- UCuPO (100) surface (P4/nmm), 3.7 Å film: DFT-PBEsol work function φ 4.01 eV